Calculated properties

Q: What does r²SCAN+rVV10 give for K3InP2 [Ibam]?
A: The volume is 30.8 Å3/atom.

Q: What does r²SCAN give for NaCaTi2SiO6(PO4) [C2] (remark: without LO-TO splitting)?
A: The ω_max(Γ) is 1053 1/cm.

Task: estimate the r²SCAN result for Th2GeON [I-4m2].
Answer: density 9.19 g/cc, energy above the lowest-energy combination of other phases 53 meV per atom, cohesive energy 6.86 eV per atom and density of states at the Fermi energy 0.20 per eV per atom

Q: What does the Bethe-Salpeter equation (on r²SCAN's bands, from G0W0's gap) give for VSnCsO4 [#156] (gap: G0W0)?
A: The calculated lowest dipole-allowed excitonic transition energy (using the G_0W_0 gap) is 4.15 eV.